First-principles data

Nb-W-Mo compound Nb₃W₂Mo₃ in #71
functional: HLE17
electronic DOS in a window of about ±0.2 eV centered on the Fermi energy: 0.512 states/eV per atom

zirconium tungsten titanium carbide (Zr₂W₃TiC₆) in #99, (100) plane strained biaxially by +2%
functional: r2SCAN
average volume per atom: 11.5 Å^3/atom